First-principles data

r²SCAN run on YGa3S6 (yttrium gallium sulfide) (R3) finished: ΔEf = -1.12 eV/atom